DFT results

LaLiGa<sub>3</sub> (space group I-4m2)
functional: PET-MAD-S 1.6 (machine-learned potential)
bulk modulus: 63 GPa

BaAlGaO3Br2 (space group P-62c)
functional: SevenNet-0 (machine-learned potential)
bulk modulus: 37 GPa

Si<sub>8</sub>C<sub>7</sub>Ge (space group Pm)
functional: PET-OMat-S (machine-learned potential)
bulk modulus: 177 GPa

In<sub>5</sub>Ga<sub>2</sub>SbAs<sub>6</sub> (space group R3m)
functional: PET-OMAD-S (machine-learned potential)
bulk modulus: 52 GPa

half-Heusler ScPdSb (space group F-43m)
functional: DFT (PBE)
bulk modulus: 99 GPa

ordered Ga<sub>0.5</sub>Al<sub>0.5</sub>Bi (space group P-4m2), in the GaAlSb<sub>2</sub> lattice
functional: DFT (PBE)
bulk modulus: 59 GPa

SiGe (space group I-4m2)
functional: DFT (PBE)
bulk modulus: 73 GPa

HfTaNb<sub>2</sub>N<sub>4</sub> (space group P3m1)
functional: PET-MAD-S 1.6 (machine-learned potential)
bulk modulus: 257 GPa

Al<sub>8</sub>Te<sub>3</sub>Se<sub>3</sub>S<sub>2</sub> (space group Pm)
functional: PET-MAD-S 1.6+D3(BJ) (machine-learned potential)
bulk modulus: 27 GPa

Pd2Ni3 (space group R-3m)
functional: MACE-MPA-0 (machine-learned potential)
bulk modulus: 185 GPa

NaBiO<sub>2</sub> (space group R-3m)
functional: SevenNet-0 (machine-learned potential)
bulk modulus: 61 GPa

Au<sub>2</sub>PdIn (space group Pmmm)
functional: PET-OMat-S (machine-learned potential)
bulk modulus: 123 GPa